DFT results

* gas-phase protolysis Pt(MeCp)(CH3)3 + HCOOH → Pt(HCOO)(CH3)3 + MeCpH, MeCpH: 1-methylcyclopentadiene: ωB97X-D3(BJ) entropy of the singlet transition state relative to the separated reactants at 298 K and 1 bar -189.5 J/(mol K), change in zero-point energy on going from the free reactants to the singlet transition state -8.6 kJ mol⁻¹
* face-centered cubic Au, Ga_Au: RPBE (remark: the same calculation in PBEsol missed its lab check) trace of the relaxation volume tensor -1.2 Å3, strain derivative of the formation energy under tensile biaxial strain in the (111) plane 5 meV/%, dE_f/dε (uniaxial stress ∥ [100], tensile ε > 0) 1 meV/%